Ni3Sb(111) surface [Pm-3m, #221], slab thickness = 8.5 Å; r2SCAN; D(E) averaged from about 0.2 eV below to about 0.2 eV above E_F: 0.726 states/eV per atom